HSE06 run on BaMgO10Si4 (P4/ncc) finished: calculated electronic band gap = 6.21 eV
r²SCAN run on Li4FeCoN2 (P-3m1) finished: modulus of elasticity in shear = 47 GPa, Young's modulus E = 115 GPa
r²SCAN+rVV10 run on Cs4H4N2S (111) surface (P4/mbm) (remark: perhaps lowered by a distortion) finished: surface energy γ = 0.10 J/m^2
r²SCAN+U run on MgMn3Mo4O16 (C2/m) finished: modulus of elasticity in shear = 35 GPa, Young's modulus E = 88 GPa
r²SCAN run on CsCuP2S6 (I4/mcm) finished: net spin moment = 0.00 μB per atom
r²SCAN run on Cd2O12PdPtSm4 (R3) finished: ΔEf = -2.28 eV atom⁻¹
r²SCAN run on Cu2O2Sr (I4_1/amd) finished: overpotential for the oxygen evolution reaction (OER) = 0.68 V, reaction Gibbs energy ΔG of the OH-to-O step = 1.91 eV, OH* binding free energy ΔG_OH = 0.14 eV, absolute deviation of ΔG_O − ΔG_OH from 1.6 eV = 0.31 eV
r²SCAN+rVV10 run on InTe3 (P4/nmm), (102) surface finished: work function φ = 5.28 eV
r²SCAN+rVV10 run on LiLu(CN2)2 (Pbcn) finished: crystallographic density Dx = 4.44 g/cm^3, cohesion energy = 6.00 eV atom⁻¹
r²SCAN run on Al5Nb6Zr (P6/mmm) finished: ΔEf = -0.23 eV atom⁻¹
r²SCAN+U+rVV10 run on CoPO2Cl3 (P21/c) finished: net spin moment = 0.00 μB per atom
r²SCAN+rVV10 run on NbPdTe5 (Pmma) finished: calculated electronic band gap = 0.00 eV